| formula | symmetry | system | method | remark | result |
|---|---|---|---|---|---|
| orthorhombic Sn1 Ta5(0 1 0) surface | Cmmm, orthorhombic | 13.7 Å thick film | HSE06 | doubtful: it includes the strain energy of another functional's geometry | surface energy 3.20 J/m^2 |
| hexagonal Al2 Mn1 Si1 | P6$_{3}$/mmc, hexagonal | - | GGA-PBEsol | - | density of electronic states g(E) within roughly 0.4 eV on either side of the Fermi level 0.457 states/eV per atom |
| tetragonal Hf5 Ni2 Ru4 Sc1 | I4/mmm, tetragonal | - | r²SCAN | - | volume 16.4 A^3/atom |
| rhombohedral Cu1 N1 O3 | R$\bar{3}$c, rhombohedral | Si substitutional on N (Si$_\text{N}$), 1 out of 8 | N12 | - | computed largest gap near E$_{F}$ 0.525 eV; computed energy gap between occupied and unoccupied states 0.000 eV |